Calculated properties

At the PBEsol ΔSCF on r2SCAN+rVV10 geometries level, a surface Zr atom (bonded to 6 O, and to N of the adsorbate; 1.5 Å below the adsorbate-free surface's top heavy atom) beside intact adsorbed SiMe2(NMe2)2 on hydroxyl-covered monoclinic ZrO2(-111) with a bridging OH density of 4.5 × 10¹⁴ cm⁻² (coverage 0.75 per nm²) (remark: its lab check passed, but had no case like this; its calibration, in a metal, may not carry over; a bond of the surface opens; less sure for a transition metal in a compound) shows a core-level Zr 3d5/2 binding energy (from the vacuum level of the adsorbate-free surface, calibrated to one measured line) of 185.64 eV.